Simulation summary

When a (111)-cut slab of r-phase (R3) HfO2 with 5 cationic layers and vacuum on both sides (indexed on a 5.1 × 5.1 × 5.1 Å cell, in-plane lattice relaxed, with areas as cut, bare, faces named by its polarization as cut) is calculated with r2SCAN+rVV10 (remark: not checked against measurements; the film left that phase as it relaxed, and what it became depends on the search; the k-mesh can miss a band edge), the ionisation energy (polarization's positive face) is 4.96 eV, the ionisation energy (polarization's negative face) is 7.37 eV, the electron affinity (polarization's positive face) is 2.13 eV, the electron affinity (polarization's negative face) is 4.53 eV and the calculated band gap (counting any surface states) is 2.84 eV.
When an unsupported (111) nanosheet comprising 5 cationic layers of orthorhombic Pca21-ZrO2 (polar axis c, with 1 NH3 taken up on each face per 46 Å² cell) is calculated with r2SCAN+rVV10 (remark: the same calculation in HSE06 missed its lab check; sensitive to the arrangement of H; the k-mesh can miss a band edge), the ionisation energy (from the bulk band edge, polarization's positive face) is 5.34 eV and the ionisation energy (from the bulk band edge, polarization's negative face) is 6.75 eV.